orthorhombic Ti₃Ge (010) surface (Cmcm); r2SCAN; surface energy 1.76 J/m²
Zn2ZrTiN4 (Pc); r2SCAN; calculated density 5.89 g/cm3; signed distance to the hull of all other phases (positive above) 34 meV per atom; atomisation energy per atom 5.12 eV per atom
LiNiPO4 (Cmcm); harmonic phonons (r²SCAN+U, with PBEsol+U's Born charges); lowest optical phonon frequency at Γ from r2SCAN+U (negative if imaginary) 145 cm⁻¹; ⟨ωph⟩ (r2SCAN+U) 477 cm⁻¹; r2SCAN+U ZPE 88.6 meV per atom; highest lattice vibrational frequency from r2SCAN with a Hubbard U correction 1179 cm⁻¹
orthorhombic PtTiO₄ (Cmmm); HSE06; computed bandgap 1.34 eV
tetragonal ordered Cd₀.₅Zn₀.₅Sb₂ (P4₁), temperature: 600, bands: hse06, carriers: electrons, doping: 19; AMSET without the carriers' screening of phonons (r²SCAN's bands fitted to HSE06's, with spin-orbit coupling); intrinsic electron–polar-phonon scattering rate at 600 K 14.0 per ps; Seebeck coefficient calculated with AMSET at 600 K and an electron concentration of 10¹⁹ cm⁻³ -325 uV/K
tetragonal Zn₂BeSe₂Br₂ (P4̄m2); a calculation of effective masses (r²SCAN on HSE06's structure, without spin-orbit coupling); splitting between the top two valence bands at the VBM 0.00 eV
tetragonal KCuO₂ (P4/mbm); Boltzmann equation in r²SCAN+U; relative contribution of phonon coherences to the lattice thermal conductivity at 300 K (BTE, r2SCAN+U) 2.33 %; κL,max/κL,min (r2SCAN+U, 300 K) 10.0; smallest eigenvalue of the κ_lat tensor (r2SCAN+U, T = 300 K) 3.13 W/(m K); average frequency-normalised phonon broadening at 300 K at the r2SCAN+U level 2.9 %; average lattice thermal conductivity at 300 K from the Boltzmann transport equation with r2SCAN+U 12.46 W/(m K)
Ta7WGe8As8 (P4mm); Meep, on r²SCAN; wire grid polarizer contrast ratio at 365 nm 58.8 dB; transmission of the wire grid at 365 nm 57 %
tetragonal ordered K₀.₅Na₀.₅Si (I4₁/acd); r2SCAN; ΔHf -0.07 eV per atom
cubic Mg₃Rh₄Al (Im3̄m), pair: Al Mg; a learned potential; lowest two-atom swap energy from a machine-learned potential (MLIP-relaxed cells, no DFT relaxation) -0.12 eV; E(lowest other ordering) − E(crystal) from an ML potential (ML-relaxed cells without DFT relaxation, smallest cells only unless clearly negative in another) -8 meV per atom
cubic RhPTe (P2₁3), temperature: 600, bands: hse06, doping: 21; Boltzmann transport with scattering in proportion to the density of states (r²SCAN's bands fitted to HSE06's, with spin-orbit coupling); n-type Seebeck coefficient S (n = 10²¹ cm⁻³, T = 600 K, τ⁻¹ ∝ DOS) -129 uV/K; p-type Seebeck coefficient S (p = 10²¹ cm⁻³, T = 600 K, τ⁻¹ ∝ DOS) 23 uV/K
orthorhombic WMn₃B₄ (Amm2); r2SCAN; ΔHf -0.43 eV per atom
orthorhombic Zr₂ON₂ (Ibca); HSE06; computed bandgap 2.74 eV
cubic CaIn₃F₈ (Pm3̄m); r²SCAN+rVV10, from the Fermi surface; mean intraband plasma frequency 2.52 eV
cubic TmZr₃ (Pm3̄m); r2SCAN (remark: 4f moments left out); total magnetic moment per atom 0.00 μ_B/atom
TaCoNiB2 (I-4m2), (112) surface, no spin; r2SCAN; surface energy 2.87 J/m²
SiC (Pnnm), (010) surface; r2SCAN; ionisation energy 5.72 eV [experiment: SiC (phase not stated): ionisation energy = 6.46 eV (p-type; sum of electron affinity and band gap)]
tetragonal AcI₂ (001) surface (I4/mmm); r²SCAN+rVV10; surface energy 0.14 J/m²
orthorhombic ZrNF (Pmmn); r2SCAN; total magnetic moment per atom 0.00 μ_B/atom
Ba2AuP (I41/amd); r²SCAN+rVV10; κL along a at 300 K (BTE, r2SCAN) 1.94 W/(m K); b-axis lattice thermal conductivity at 300 K from the Boltzmann transport equation with r2SCAN 1.94 W/(m K); lattice thermal conductivity along the c axis at 300 K (BTE, r2SCAN) 0.96 W/(m K); cutoff MFP giving half of the total lattice thermal conductivity at 300 K by the BTE with the r2SCAN meta-GGA 10.6 nm; average lattice thermal conductivity κL at 300 K without isotope scattering (Boltzmann transport equation, r2SCAN) 1.61 W/(m K); Γ_4ph/Γ_total of heat-carrying phonons at 300 K (r2SCAN, BTE) 16.0 %
tetragonal MgGa₂SnN₄ (I4̄2m); r2SCAN; ΔHf -0.53 eV per atom
monoclinic ZrTi₅N₆ (C2/m); r2SCAN; calculated density 5.77 g/cm3; signed distance to the hull of all other phases (positive above) 39 meV per atom; atomisation energy per atom 6.73 eV per atom; total density of states (TDOS) at EF 0.42 per eV per atom
orthorhombic Al₂VO₄ (Imma); r²SCAN+U; cell volume per atom 9.6 A^3/atom
orthorhombic Cs₂Ge₄O₉ (P2₁2₁2₁); r²SCAN0; cell volume per atom 16.6 A^3/atom